DFT results

Cd4HgSe5 (space group No. 160) / r2SCAN+rVV10 / effective hole mass parallel to the ab plane: 0.64 m_0 / hole effective mass along the c axis: 13 m_0
Rb5CsCl6 (space group No. 12) / r2SCAN+rVV10 / valence-band hole effective mass at an angle of 13° to c: 5.9 m_0 / hole mass along the b-axis: 6.8 m_0 / hole effective mass at 13° from the a* axis: 6.8 m_0
CuAsOSe (space group P21) / r²SCAN / hole mass along the b-axis: 0.57 m_0 / a-axis hole mass mh,a: 2.8 m_0
MgThUO6 (space group P-31c) / r²SCAN / effective hole mass parallel to the ab plane: 2.5 m_0 / hole effective mass along the c axis: 0.99 m_0
RbTbSeS (space group R3m) / r2SCAN+rVV10 / effective hole mass parallel to the ab plane: 0.57 m_0 / hole effective mass along the c axis: 4.1 m_0
Tc2SnF8 (space group No. 12) / r2SCAN+rVV10 / hole mass along the b-axis: 0.68 m_0 / effective hole mass along a direction 7° from the a axis: 1.1 m_0 / m* of holes at 7° from the normal to (001): 6.7 m_0
AlMgNaCl6 (space group No. 163) / r²SCAN / effective hole mass parallel to the ab plane: 10 m_0 / hole effective mass along the c axis: 2.2 m_0
Al3EuSrO7 (space group No. 35) / r²SCAN / hole effective mass along the c axis: 12 m_0 / a-axis hole mass mh,a: 16 m_0